DFT results

Ti3SnO8 (Cmmm) by the RPA on the rivals' mixture (on r2SCAN's orbitals) -> energy above the rivals' mixture by the RPA 23 meV per atom
Mg (0001)/hexagonal C (0001) junction by r2SCAN+rVV10 -> work of separation 0.280 J/m², shortest distance across 3.78 Å, contact potential -0.431 eV